Calculated properties

According to r²SCAN shifted to the HSE06 gap, SrCaZr2O6 (space group Cmmm) has an E_onset (direct absorption, α = 1/μm) of 5.32 eV, a theoretical absorption threshold measured from the band-gap energy of 0.51 eV, an E_onset (direct absorption, α = 10/μm) of 5.74 eV, an absorption coefficient at 589 nm from direct transitions of 0.00 per μm and a theoretical maximum power conversion efficiency of a 0.5 μm thick solar cell from direct absorption of 0.0 %.

According to r²SCAN shifted to the HSE06 gap, RbLaO2 (space group R-3m) has an E_onset (direct absorption, α = 1/μm) of 4.92 eV, a theoretical absorption threshold measured from the band-gap energy of 0.06 eV, an E_onset (direct absorption, α = 10/μm) of 5.53 eV, an absorption coefficient at 589 nm from direct transitions of 0.00 per μm and a theoretical maximum power conversion efficiency of a 0.5 μm thick solar cell from direct absorption of 0.0 %.

According to r²SCAN+U+rVV10 shifted to the HSE06 gap, V2I3Br (space group C2/m) has an E_onset (direct absorption, α = 1/μm) of 3.77 eV, a theoretical absorption threshold measured from the band-gap energy of 0.11 eV, an E_onset (direct absorption, α = 10/μm) of 4.21 eV, an absorption coefficient at 589 nm from direct transitions of 0.00 per μm and a theoretical maximum power conversion efficiency of a 0.5 μm thick solar cell from direct absorption of 0.3 %.

At the r²SCAN+U+rVV10 shifted to the HSE06 gap level, Tl2MnGeCl6 (space group R-3) shows an E_onset (direct absorption, α = 1/μm) of 3.84 eV, a theoretical absorption threshold measured from the band-gap energy of 0.25 eV, an E_onset (direct absorption, α = 10/μm) of 4.17 eV, an absorption coefficient at 589 nm from direct transitions of 0.00 per μm and a theoretical maximum power conversion efficiency of a 0.5 μm thick solar cell from direct absorption of 0.3 %.

According to r²SCAN shifted to the HSE06 gap, Cu2O(SO4) (space group Pnnm) has an E_onset (direct absorption, α = 1/μm) of 3.03 eV, a theoretical absorption threshold measured from the band-gap energy of 0.17 eV, an E_onset (direct absorption, α = 10/μm) of 3.13 eV, an absorption coefficient at 589 nm from direct transitions of 0.00 per μm and a theoretical maximum power conversion efficiency of a 0.5 μm thick solar cell from direct absorption of 4.4 %.

According to r²SCAN shifted to the HSE06 gap, SrSi(BO3)2 (space group R-3) has an E_onset (direct absorption, α = 1/μm) of 7.88 eV, a theoretical absorption threshold measured from the band-gap energy of 0.37 eV, an E_onset (direct absorption, α = 10/μm) of 8.17 eV, an absorption coefficient at 589 nm from direct transitions of 0.00 per μm and a theoretical maximum power conversion efficiency of a 0.5 μm thick solar cell from direct absorption of 0.0 %.

According to r²SCAN+U shifted to the HSE06 gap, MnSb2O6Te (space group C2/c) has an E_onset (direct absorption, α = 1/μm) of 3.77 eV, a theoretical absorption threshold measured from the band-gap energy of 0.55 eV, an E_onset (direct absorption, α = 10/μm) of 4.57 eV, an absorption coefficient at 589 nm from direct transitions of 0.00 per μm and a theoretical maximum power conversion efficiency of a 0.5 μm thick solar cell from direct absorption of 1.2 %.

According to r²SCAN shifted to the HSE06 gap, Na3VO3S (space group R3c) has an E_onset (direct absorption, α = 1/μm) of 4.37 eV, a theoretical absorption threshold measured from the band-gap energy of 0.00 eV, an E_onset (direct absorption, α = 10/μm) of 4.42 eV, an absorption coefficient at 589 nm from direct transitions of 0.00 per μm and a theoretical maximum power conversion efficiency of a 0.5 μm thick solar cell from direct absorption of 0.0 %.

At the r²SCAN+rVV10 shifted to the HSE06 gap level, C10H10Br8N2Sn (space group P-1) shows an E_onset (direct absorption, α = 1/μm) of 3.39 eV, a theoretical absorption threshold measured from the band-gap energy of 0.18 eV, an E_onset (direct absorption, α = 10/μm) of 3.79 eV, an absorption coefficient at 589 nm from direct transitions of 0.00 per μm and a theoretical maximum power conversion efficiency of a 0.5 μm thick solar cell from direct absorption of 1.8 %.

According to r²SCAN shifted to the HSE06 gap, Sr3CaN2Cl2 (space group Cm) has an E_onset (direct absorption, α = 1/μm) of 3.07 eV, a theoretical absorption threshold measured from the band-gap energy of 0.05 eV, an E_onset (direct absorption, α = 10/μm) of 3.72 eV, an absorption coefficient at 589 nm from direct transitions of 0.00 per μm and a theoretical maximum power conversion efficiency of a 0.5 μm thick solar cell from direct absorption of 3.8 %.

According to r²SCAN shifted to the HSE06 gap, PrCo(CN)6 (space group P6_3/mmc) (remark: 4f levels left out) has an E_onset (direct absorption, α = 1/μm) of 6.30 eV, a theoretical absorption threshold measured from the band-gap energy of 0.31 eV, an E_onset (direct absorption, α = 10/μm) of 6.37 eV, an absorption coefficient at 589 nm from direct transitions of 0.00 per μm and a theoretical maximum power conversion efficiency of a 0.5 μm thick solar cell from direct absorption of 0.0 %.

At the r²SCAN+rVV10 shifted to the HSE06 gap level, SrGe2Br6 (space group P2_1/c) shows an E_onset (direct absorption, α = 1/μm) of 3.90 eV, a theoretical absorption threshold measured from the band-gap energy of 0.27 eV, an E_onset (direct absorption, α = 10/μm) of 4.01 eV, an absorption coefficient at 589 nm from direct transitions of 0.00 per μm and a theoretical maximum power conversion efficiency of a 0.5 μm thick solar cell from direct absorption of 0.1 %.

At the r²SCAN shifted to the HSE06 gap level, Bi6Cr2O15 (space group Ccc2) shows an E_onset (direct absorption, α = 1/μm) of 3.56 eV, a theoretical absorption threshold measured from the band-gap energy of 0.12 eV, an E_onset (direct absorption, α = 10/μm) of 3.75 eV, an absorption coefficient at 589 nm from direct transitions of 0.00 per μm and a theoretical maximum power conversion efficiency of a 0.5 μm thick solar cell from direct absorption of 1.1 %.

According to r²SCAN+rVV10 shifted to the HSE06 gap, Rb4CePm3S8 (space group R-3m) (remark: 4f levels left out) has an E_onset (direct absorption, α = 1/μm) of 5.16 eV, a theoretical absorption threshold measured from the band-gap energy of 2.31 eV, an E_onset (direct absorption, α = 10/μm) of 5.30 eV, an absorption coefficient at 589 nm from direct transitions of 0.00 per μm and a theoretical maximum power conversion efficiency of a 0.5 μm thick solar cell from direct absorption of 2.4 %.

At the r²SCAN+rVV10 shifted to the HSE06 gap level, AlSeBr7 (space group Pc) shows an E_onset (direct absorption, α = 1/μm) of 3.17 eV, a theoretical absorption threshold measured from the band-gap energy of 0.03 eV, an E_onset (direct absorption, α = 10/μm) of 3.22 eV, an absorption coefficient at 589 nm from direct transitions of 0.00 per μm and a theoretical maximum power conversion efficiency of a 0.5 μm thick solar cell from direct absorption of 3.0 %.

According to r²SCAN shifted to the HSE06 gap, Tl3Mg2ZnF9 (space group P-3m1) has an E_onset (direct absorption, α = 1/μm) of 5.28 eV, a theoretical absorption threshold measured from the band-gap energy of 0.14 eV, an E_onset (direct absorption, α = 10/μm) of 5.39 eV, an absorption coefficient at 589 nm from direct transitions of 0.00 per μm and a theoretical maximum power conversion efficiency of a 0.5 μm thick solar cell from direct absorption of 0.0 %.

At the r²SCAN+rVV10 shifted to the HSE06 gap level, C12H8N2O4S3 (space group P21212) shows an E_onset (direct absorption, α = 1/μm) of 3.02 eV, a theoretical absorption threshold measured from the band-gap energy of 0.01 eV, an E_onset (direct absorption, α = 10/μm) of 3.03 eV, an absorption coefficient at 589 nm from direct transitions of 0.00 per μm and a theoretical maximum power conversion efficiency of a 0.5 μm thick solar cell from direct absorption of 4.0 %.

According to r²SCAN shifted to the HSE06 gap, Ba2CaTc2N6 (space group C2/m) has an E_onset (direct absorption, α = 1/μm) of 2.89 eV, a theoretical absorption threshold measured from the band-gap energy of 0.21 eV, an E_onset (direct absorption, α = 10/μm) of 3.50 eV, an absorption coefficient at 589 nm from direct transitions of 0.00 per μm and a theoretical maximum power conversion efficiency of a 0.5 μm thick solar cell from direct absorption of 5.4 %.

According to r²SCAN+U shifted to the HSE06 gap, LiUCl5 (space group C2/c) has an E_onset (direct absorption, α = 1/μm) of 3.76 eV, a theoretical absorption threshold measured from the band-gap energy of 0.55 eV, an E_onset (direct absorption, α = 10/μm) of 4.94 eV, an absorption coefficient at 589 nm from direct transitions of 0.00 per μm and a theoretical maximum power conversion efficiency of a 0.5 μm thick solar cell from direct absorption of 0.5 %.

At the r²SCAN shifted to the HSE06 gap level, BiSnF5 (space group Cm) shows an E_onset (direct absorption, α = 1/μm) of 4.55 eV, a theoretical absorption threshold measured from the band-gap energy of 0.15 eV, an E_onset (direct absorption, α = 10/μm) of 5.22 eV, an absorption coefficient at 589 nm from direct transitions of 0.00 per μm and a theoretical maximum power conversion efficiency of a 0.5 μm thick solar cell from direct absorption of 0.0 %.

At the r²SCAN shifted to the HSE06 gap level, Cs2RuO2F4 (space group C2/m) shows an E_onset (direct absorption, α = 1/μm) of 3.23 eV, a theoretical absorption threshold measured from the band-gap energy of 0.13 eV, an E_onset (direct absorption, α = 10/μm) of 5.05 eV, an absorption coefficient at 589 nm from direct transitions of 0.00 per μm and a theoretical maximum power conversion efficiency of a 0.5 μm thick solar cell from direct absorption of 1.3 %.

According to r²SCAN+rVV10 shifted to the HSE06 gap, C16H12Cd3N2O16 (space group P-1) has an E_onset (direct absorption, α = 1/μm) of 4.14 eV, a theoretical absorption threshold measured from the band-gap energy of 0.08 eV, an E_onset (direct absorption, α = 10/μm) of 4.79 eV, an absorption coefficient at 589 nm from direct transitions of 0.00 per μm and a theoretical maximum power conversion efficiency of a 0.5 μm thick solar cell from direct absorption of 0.0 %.

According to r²SCAN+rVV10 shifted to the HSE06 gap, NaAgMgBr4 (space group Imma) has an E_onset (direct absorption, α = 1/μm) of 4.02 eV, a theoretical absorption threshold measured from the band-gap energy of 0.12 eV, an E_onset (direct absorption, α = 10/μm) of 5.25 eV, an absorption coefficient at 589 nm from direct transitions of 0.00 per μm and a theoretical maximum power conversion efficiency of a 0.5 μm thick solar cell from direct absorption of 0.0 %.

According to r²SCAN+rVV10 shifted to the HSE06 gap, C20H19Br (space group Pc) has an E_onset (direct absorption, α = 1/μm) of 3.88 eV, a theoretical absorption threshold measured from the band-gap energy of 0.05 eV, an E_onset (direct absorption, α = 10/μm) of 4.08 eV, an absorption coefficient at 589 nm from direct transitions of 0.00 per μm and a theoretical maximum power conversion efficiency of a 0.5 μm thick solar cell from direct absorption of 0.1 %.